Computed values

Formula & Symmetry & Functional & Result \\
\hline
YHSe & P-6m2 & AMSET (r2SCAN's bands fitted to HSE06's, with spin-orbit coupling) & hole mobility at p = 10¹⁹ cm⁻³ and 300 K (AMSET) 211 cm²/(V s); polar optical phonon scattering rate of holes in the pure crystal at 300 K 31.0 per ps; Fröhlich scattering fraction for holes in the impurity-free crystal at 300 K 98 % \\
BeGeHgSe$_{4}$ & I$\bar{4}$ & DFT (r2SCAN) & hole mobility at p = 10¹⁹ cm⁻³ and 300 K (AMSET) 78 cm²/(V s) \\
K$_{2}$O$_{2}$Pb & P$\bar{1}$ & AMSET (r2SCAN's bands fitted to HSE06's, with spin-orbit coupling) & hole mobility at p = 10¹⁹ cm⁻³ and 300 K (AMSET) 2 cm²/(V s); polar optical phonon scattering rate of holes in the pure crystal at 300 K 337.7 per ps; Fröhlich scattering fraction for holes in the impurity-free crystal at 300 K 96 % \\